the gas-phase dissociation Ta(vinyl)Cl4 → TaCl4 + C2H3
functional: B2GP-PLYP-D3(BJ)//ωB97X-D3(BJ)
remark: not checked against measurements
energy required to break the bond at T = 0 K: 2.87 eV